Computed values

formula & case & functional & remark & result \\
\hline
clean W(110) surface & reaction MoF6 → MoF5* + F* at a full inhibitor layer of acetylacetone (enol) (bound by Hacac → C5H7O2* + ½ H2; 2.7 per nm²), less one molecule per cell,, surface cell area 1.48 nm² & optB88-vdW//r2SCAN+rVV10 & not checked against measurements; from a constrained structure, not a true saddle & transition-state energy (relative to the separated reactants) -3.81 eV; shift of the transition-state energy by the inhibitor (inhibited less uninhibited surface, each at its best site) -1.10 eV \\
a-SiO$_{2}$ with an OH site density of 4.1 sites/nm² & reaction [C4H12NSi]* + Ru(chd)(CO)3 → [C4H12NSi]Ru(chd)(CO)2* + CO (Ru(chd)(CO)3 = tricarbonyl(1,3-cyclohexadiene)ruthenium) at a full inhibitor layer of bis(dimethylamino)dimethylsilane (bound by SiMe2(NMe2)2 + H* → SiC4H12N* + C2H7N; 2.1 per nm²), less one molecule per cell,, surface cell area 1.45 nm² & HSE06-D3(BJ)//r2SCAN+rVV10 & not checked against measurements; an unconfirmed saddle; one patch of a glass that a learned potential made; the reference layer relaxed to a lower form; the slab has a lower form & transition-state energy (relative to the separated reactants) 1.34 eV; activation barrier (from the adsorbed state) 2.09 eV \\
a-SiCN:H with 39 at.% H (modeled as Si$_{36}$N$_{22}$C$_{28}$H$_{54}$) & reaction Si-CH3 + HCl → Si-Cl + CH4 of one molecule with one Si-CH3 bond, scission of a representative 1.86 Å bond, with 2 N and 2 C around the attacked silicon and 3 H and 1 Si around the leaving carbon, whose other bonds lie 110°, 110° and 113° from it & r2SCAN on r2SCAN+rVV10 geometries & barely checked against measurements; the glass is a bond-switching model; probably about 0.2 eV too low, to judge by coupled cluster on molecules; the highest of 2 saddles; a higher saddle may lie on the way & transition-state energy (relative to the free gas and the empty glass) 1.45 eV; activation barrier (from the molecule's lowest state beside the bond) 1.40 eV \\
bare TiN(100) & reaction Mo(PhEt)2 → C16H19Mo* + H* (by C-H scission, on the surface's metal atoms; Mo(PhEt)2 = bis(ethylbenzene)molybdenum) at a full inhibitor layer of butanethiol (bound by BuSH → C4H9S* + ½ H2; 5.6 per nm²), less one molecule per cell,, 1.78 nm² cell & optB88-vdW//r2SCAN+rVV10 & not checked against measurements; a structure isn't fully relaxed; from a constrained structure, not a true saddle; the reference layer relaxed to a lower form & transition-state energy (relative to the separated reactants) 2.57 eV; shift of the transition-state energy by the inhibitor (inhibited less uninhibited surface, each at its best site) 2.68 eV \\